Simulation summary

[r2SCAN meta-GGA] calcium platinum oxide Ca2PtO4 [I4/mmm, tetragonal]: crystal density = 6.22 g/cm³, energy above the convex hull of competing phases = 204 meV atom⁻¹, atomisation energy per atom = 5.04 eV per atom, density of states at the Fermi energy = 0.21 per eV per atom
[r2SCAN meta-GGA] orthorhombic CaHfO3 [Pnma]: mean atomic volume = 13 Å^3/atom
[r2SCAN meta-GGA] scandium bismuth selenide Sc2BiSe [P-6m2, hexagonal]: bulk modulus B = 71 GPa
[r2SCAN meta-GGA] Nb2Ni5 intermetallic [Ibam, orthorhombic]: crystal density = 9.08 g/cm³, energy above the convex hull of competing phases = 71 meV atom⁻¹, atomisation energy per atom = 5.36 eV per atom, density of states at the Fermi energy = 0.92 per eV per atom
[G0W0@PBEsol] Pd4Cu intermetallic [I4/mmm, tetragonal], start: PBEsol: excited-electron lifetime at 2 eV from one-shot GW on top of PBEsol = 7.5 fs, electron IMFP at 2 eV from PBEsol-based G0W0 = 8.2 nm, hole lifetime at 2 eV (G0W0 on PBEsol) = 1.7 fs, PBEsol+G₀W₀ inelastic mean free path (IMFP) of 2 eV holes = 0.5 nm, electron IMFP at 5 eV from PBEsol-based G0W0 = 2.7 nm
[Boltzmann equation in r2SCAN+U] zirconium vanadium oxide ZrVO3 [R3c, rhombohedral]: relative contribution of phonon coherences to the lattice thermal conductivity at room temperature (BTE, r2SCAN+U) = 2.00 %, mean relative phonon linewidth at room temperature (BTE, r2SCAN+U) = 1.20 %
[r2SCAN meta-GGA] titanium oxide Ti6O [P-31c, trigonal]: shear modulus = 30 GPa, E-modulus = 84 GPa
[r2SCAN meta-GGA] ScCu3Al2 intermetallic [P63/mmc, hexagonal]: magnetization M = 0.0 μB/atom